DFT results

We ran HSE06 on r2SCAN geometries on an O atom (bonded to 1 In, 1 Ga and 2 Zn; 2.67 Å from the defect) at an O vacancy (charge +2; the missing O was bonded to 2 In, 1 Ga and 1 Zn; nearest metals Ga at 2.1 Å, In at 2.2 Å, In at 2.7 Å, Zn at 2.9 Å and Ga at 3.1 Å) in amorphous InGaZnO4 of low density (4.75 g/cm³) (remark: such values missed their lab check; a learned potential made the glass; includes a lasting rearrangement of the glass) and found that its electric quadrupole coupling constant C_Q of the O-17 nucleus is 2.06 MHz.